DFT results

CaTiO₂Te(11-20) [P3m1], 3.7 Å thin film | r²SCAN | ionization potential: 4.95 eV
pyrite-type magnesium difluoride(001), 9.9 Å thin film | r²SCAN | ionization potential: 8.65 eV
La₃LuO₆(11-20) [P3m1], 5.8 Å thin film | GGA-PBE | ionization potential: 3.83 eV
AlB₂N₃(010) [Cc], 8.0 Å thin film | GGA-PBEsol | ionization potential: 5.36 eV
Al₆P₂As₃Sb(010) [Cm], 6.1 Å thin film | HSE06@PBE | ionization potential: 5.71 eV
PbSnS₂(11-20) [R-3m], 4.2 Å thin film | DFT-LDA | ionization potential: 4.84 eV
ZnSnAs₂ (zinc tin diarsenide) [P3m1], (11-20) slab, 8.4 Å thin film | HSEsol | ionization potential: 5.41 eV
Sr₂TiSnO₆(100) [I4/m], 8.5 Å thin film | GGA-PBE | ionization potential: 6.08 eV
Zn₄Se₂TeS(100) [I-42m], 8.5 Å thin film | WC | ionization potential: 4.56 eV
CoCl₂ (cobaltous chloride), neutral Co antisite on the Cl site (CoCl) in a sheet, supercell size: 36 atoms | PW91 (remark: doubtful) | ionization potential: 5.85 eV
beta-Si3N4 [P63/m], (0001) surface, 7.3 Å film | GGA-PBE | ionization potential: 5.76 eV
ordered Hf₀.₅Zr₀.₅O₂(001) [P2₁], 5.3 Å thin film | GGA-PBE | ionization potential: 3.91 eV